We ran DFT-r2SCAN on Ba$_{4}$Hf$_{3}$TiO$_{12}$ (space group Amm2, orthorhombic) and found that its E$_{form}$ is -3.59 eV per atom.
We ran DFT-r2SCAN on LaAgGa$_{2}$Al$_{4}$ (space group P4/mmm, tetragonal) and found that its median phonon energy weighted by contribution to the resistivity at 77 K is 10 meV.
We ran DFT-r2SCAN on BeCdGe$_{2}$P$_{4}$ (space group I$\bar{4}$, tetragonal) and found that its root-mean-square displacement of Be along one axis at 0 K is 0.070 Å, its root-mean-square displacement of Cd along one axis at 0 K is 0.041 Å, its root-mean-square displacement of Ge along one axis at 0 K is 0.040 Å and its root-mean-square displacement of P along one axis at 0 K is 0.047 Å.
When p-type conduction in Ga$_{2}$GeS (space group I$\bar{4}$2d, tetragonal) is calculated with HSE06 + SOC, the thermoelectric power (TEP) at 600 K with doping of 1e+18 per cubic centimetre is 719 uV/K, the thermoelectric power (TEP) at 600 K with doping of 1e+19 per cubic centimetre is 521 uV/K, the thermoelectric power (TEP) at 600 K with doping of 1e+20 per cubic centimetre is 327 uV/K and the thermoelectric power (TEP) at 600 K with doping of 1e+21 per cubic centimetre is 148 uV/K.